* Mn3AlB4 (space group Pmmm): TM density of states within about 0.2 eV of the Fermi energy 0.351 states/eV per atom, spin polarisation near the Fermi level 14.42 %, max. atomic spin moment m$_s$ 1.735 Bohr magnetons
* orthorhombic ordered Hg$_{0.5}$Zn$_{0.5}$Se (space group No. 26): DFT (PBEsol) E$_{form}$ -0.4 eV/atom
* tetragonal As$_3$PbPd$_4$Sr$_2$ (space group No. 115), -2.25% (110) biaxial strain: MS-B86bl density of states within about 0.2 eV of the Fermi energy 0.512 states/eV per atom, average in-plane stress (σ$_{xx}$ + σ$_{yy}$)/2 (tensile > 0) -2.558 GPa
* orthorhombic GeNV$_3$ (space group No. 63), +3.6% (001) biaxial strain, out-of-plane dimension fixed: r2SCAN meta-GGA density of states within about 0.2 eV of the Fermi energy 0.751 states/eV per atom, strain energy 35.41 meV/atom, average in-plane stress (σ$_{xx}$ + σ$_{yy}$)/2 (tensile > 0) 12.56 GPa